DFT results

SrMgSi(001) surface in Pnma (terminated by Sr over Si) was studied in DFT-r2SCAN, where its surface relaxation Δz of the outer Sr atoms (relative to the slab center, outward positive) equals 0.09 Å. B35 iron monogermanide(0001) surface (terminated by a half-occupied layer of Ge over Fe3Ge) was studied in DFT-r2SCAN, where its surface relaxation Δz of the outer Ge atoms (relative to the slab center, outward positive) equals 0.05 Å.